Calculated properties

GAM gives CoPt3 [Pm-3m] (+3.6% shear strain between [110] and [001]) an average DOS within approximately ±0.2 eV of the Fermi level of 1.412 states/eV per atom, an average vF of 2.843 10⁵ m/s, a degree of spin polarisation around EF of -59.19 %, a maximum local spin moment of 2.179 μ_B, a strain energy of 8.969 meV per atom and a τ of 5.285 GPa. In the lab, unstrained CoPt3 (L1_2 ordered, Pm-3m) shows an ordered moment of 1.64 μB (for Co, bulk, chemically ordered, polarized neutron scattering).